First-principles data

RPBE predicts that an O vacancy near the HfO2/SiO2/Si0.5Ge0.5(001) interface (Si0.5Ge0.5 strained to Si) (0.3 Å into the Si0.5Ge0.5 from interface 1, the upper (001) face of Si0.5Ge0.5 against SiO2, total charge 0, reaction: Si-Si + HF → Si-F + H-Si) (remark: one path at one site in one model; an end point may not be fully relaxed; not checked against measurements) has an energy of the reaction-path end point relative to the neutral site and HF at infinite separation of 0.25 eV.